Simulation summary

At the r2SCAN level, CsCuF6 (R-3) shows a crystal density of 3.94 g/cm^3, a decomposition energy (negative if stable) of 24 meV atom⁻¹ and a cohesive energy per atom of 2.88 eV atom⁻¹.
At the r²SCAN+U level, FeMnF4 (C2/m) shows a crystal density of 4.13 g/cm^3.
According to r2SCAN, Be16Ni7Zr6 (Fm-3m) has a crystal density of 5.52 g/cm^3, a decomposition energy (negative if stable) of 10 meV atom⁻¹, a cohesive energy per atom of 4.77 eV atom⁻¹ and a density of states at the Fermi energy of 0.22 per eV per atom.
At the r2SCAN level, Sn2Zn2Ca (I4/mmm) shows a crystal density of 5.83 g/cm^3, a decomposition energy (negative if stable) of 82 meV atom⁻¹, a cohesive energy per atom of 2.60 eV atom⁻¹ and a density of states at the Fermi energy of 0.19 per eV per atom.
At the PBE level, Cs10Br3Cl7 (Cmmm) shows a crystal density of 1.87 g/cm^3, a decomposition energy (negative if stable) of 61 meV atom⁻¹ and a cohesive energy per atom of 2.95 eV atom⁻¹.
According to r2SCAN, Ir3Sc (P4/mmm) has a crystal density of 17.12 g/cm^3, a decomposition energy (negative if stable) of 23 meV atom⁻¹, a cohesive energy per atom of 6.98 eV atom⁻¹ and a density of states at the Fermi energy of 0.73 per eV per atom.
At the r2SCAN level, TiLa2O4 (I4/mmm) shows a crystal density of 6.66 g/cm^3, a decomposition energy (negative if stable) of 99 meV atom⁻¹, a cohesive energy per atom of 6.76 eV atom⁻¹ and a density of states at the Fermi energy of 0.30 per eV per atom.
At the r2SCAN level, Zn36Nd6Ba11Na (Imm2) shows a crystal density of 5.87 g/cm^3 and a density of states at the Fermi energy of 0.632 per eV per atom.
According to r²SCAN+U, wolframite-type manganese molybdate has a crystal density of 5.20 g/cm^3 and a decomposition energy (negative if stable) of -69 meV atom⁻¹. Measurements on MnMoO4 (α, C2/m) find a density of 4.02 g/cm³.
At the r2SCAN level, Ni6Mn3Ge4 (P6/mmm) shows a crystal density of 7.83 g/cm^3, a decomposition energy (negative if stable) of 184 meV atom⁻¹, a cohesive energy per atom of 4.21 eV atom⁻¹ and a density of states at the Fermi energy of 0.43 per eV per atom.
At the r²SCAN+D4 level, L-antimony(III) oxyfluoride shows a crystal density of 5.30 g/cm^3 and a decomposition energy (negative if stable) of -9 meV atom⁻¹.
According to PBE, ScTaFe4 (F-43m) has a crystal density of 9.14 g/cm^3, a decomposition energy (negative if stable) of 16 meV atom⁻¹, a cohesive energy per atom of 5.55 eV atom⁻¹ and a density of states at the Fermi energy of 0.80 per eV per atom.
At the r²SCAN+rVV10 level, CsTl4BrF4 (P4mm) shows a crystal density of 7.70 g/cm^3, a decomposition energy (negative if stable) of 107 meV atom⁻¹ and a cohesive energy per atom of 3.34 eV atom⁻¹.
At the r2SCAN level, NiCuO2 (I41/amd) shows a crystal density of 6.77 g/cm^3, a decomposition energy (negative if stable) of 25 meV atom⁻¹ and a cohesive energy per atom of 4.50 eV atom⁻¹.
According to r²SCAN+D4, gallium(III) sulfide (P21/c) has a crystal density of 3.44 g/cm^3 and a decomposition energy (negative if stable) of 51 meV atom⁻¹. As measured, Ga2S3 (hexagonal) has a density of 3.7 g/cm³.
According to r2SCAN, SnCo2 (Cmcm) has a crystal density of 9.11 g/cm^3 and a cohesive energy per atom of 3.99 eV atom⁻¹.
According to r2SCAN, SrTcGe (P4/nmm) has a crystal density of 5.70 g/cm^3, a decomposition energy (negative if stable) of 168 meV atom⁻¹, a cohesive energy per atom of 4.29 eV atom⁻¹ and a density of states at the Fermi energy of 0.48 per eV per atom.
According to r²SCAN+rVV10, Pb2BrCl3 (Pmn21) has a crystal density of 6.05 g/cm^3, a decomposition energy (negative if stable) of 26 meV atom⁻¹ and a cohesive energy per atom of 3.28 eV atom⁻¹.
At the r2SCAN level, BeRe6B2 (P6222) shows a crystal density of 18.16 g/cm^3, a decomposition energy (negative if stable) of 5 meV atom⁻¹, a cohesive energy per atom of 7.10 eV atom⁻¹ and a density of states at the Fermi energy of 0.42 per eV per atom.
At the r2SCAN level, Sc2Mg3Si3O12 (P21/c) shows a crystal density of 3.25 g/cm^3, a decomposition energy (negative if stable) of 19 meV atom⁻¹ and a cohesive energy per atom of 6.32 eV atom⁻¹.
At the r2SCAN level, Ta6Na2B3S6 (P-31m) shows a crystal density of 7.93 g/cm^3, a decomposition energy (negative if stable) of 39 meV atom⁻¹, a cohesive energy per atom of 6.23 eV atom⁻¹ and a density of states at the Fermi energy of 0.18 per eV per atom.
At the r2SCAN level, LiNbF6 (R-3) shows a crystal density of 3.34 g/cm^3, a decomposition energy (negative if stable) of -84 meV atom⁻¹ and a cohesive energy per atom of 5.04 eV atom⁻¹.
At the r2SCAN level, KScW2O8 (C2/m) shows a crystal density of 6.52 g/cm^3, a decomposition energy (negative if stable) of 60 meV atom⁻¹ and a cohesive energy per atom of 6.27 eV atom⁻¹.
At the r2SCAN level, HfCrLiSe4 (P2/m) shows a crystal density of 5.92 g/cm^3, a decomposition energy (negative if stable) of 5 meV atom⁻¹ and a cohesive energy per atom of 4.38 eV atom⁻¹.
At the r2SCAN level, Na2B2TeO7 (C2/c) shows a crystal density of 4.47 g/cm^3 and a cohesive energy per atom of 5.03 eV atom⁻¹.
According to r2SCAN, Sr2ScTaO6 (Fm-3m) has a crystal density of 6.23 g/cm^3, a decomposition energy (negative if stable) of 20 meV atom⁻¹ and a cohesive energy per atom of 6.74 eV atom⁻¹.
At the r²SCAN+U+rVV10 level, PbFeU6O16 (Fm-3m) shows a crystal density of 10.51 g/cm^3, a decomposition energy (negative if stable) of 29 meV atom⁻¹ and a density of states at the Fermi energy of 0.40 per eV per atom.
At the r2SCAN level, GaRuCoTi (F-43m) shows a crystal density of 8.88 g/cm^3, a decomposition energy (negative if stable) of -15 meV atom⁻¹, a cohesive energy per atom of 5.24 eV atom⁻¹ and a density of states at the Fermi energy of 0.06 per eV per atom.
According to rev-vdW-DF2, PmHBr2 (P63/mmc) has a crystal density of 5.41 g/cm^3 and a decomposition energy (negative if stable) of -58 meV atom⁻¹.
According to optB86b-vdW, LuCl2F (Immm) has a crystal density of 4.60 g/cm^3 and a decomposition energy (negative if stable) of 20 meV atom⁻¹.
At the r2SCAN level, Na2Si3O7 (C2/c) shows a crystal density of 3.31 g/cm^3, a decomposition energy (negative if stable) of 62 meV atom⁻¹ and a cohesive energy per atom of 5.74 eV atom⁻¹.
At the r²SCAN+U level, NiBaO2 (Ima2) shows a crystal density of 5.66 g/cm^3 and a decomposition energy (negative if stable) of 180 meV atom⁻¹.